Computed values

formula	space group	system	theory	result
TaReP2	P-6m2	-	r²SCAN	volume per atom 15 Å³ per atom
TaNb2B3O12	I41/amd	-	r²SCAN	modulus of rigidity (G) 162 GPa; Young's modulus E 410 GPa
HfBe2	P63/mmc	-	r²SCAN	E_form -0.2 eV/atom
TiCuAu3	Cm	-	r²SCAN	modulus of rigidity (G) 44 GPa; Young's modulus E 121 GPa
ScHfN2	I41/amd	-	r²SCAN	E_form -2.1 eV/atom
SnAs2	Pnma	-	r²SCAN	crystallographic density Dx 5.52 g/cm³; E_compound − E_competing phases 15 meV atom⁻¹; atomisation energy per atom 3.04 eV/atom
Ag2MgTe2	P-3m1	-	HSE06 with spin-orbit coupling	computed E_gap 1.1 eV
BeGa4S7	C2	temperature: 300	Boltzmann equation in the hybrid HSE06	orientation-averaged phonon thermal conductivity at 300 K calculated with the HSE06 hybrid functional 11.8 W/mK; smallest principal value of the HSE06 BTE lattice thermal conductivity tensor at 300 K 10.54 W/mK; ratio of largest to smallest principal lattice thermal conductivity at 300 K from the phonon Boltzmann equation at the HSE06 level 1.22; average fractional linewidth Γ/ω at T = 300 K from the HSE06 phonon BTE 0.82 %; wave-like tunneling fraction of κL at 300 K from the Boltzmann transport equation with HSE06 0.79 %